Crystal & Symmetry & Method & Spin moment of Pt [μB] \\
\hline
Pt & Fm-3m & vdW-DF2 & 0.00 \\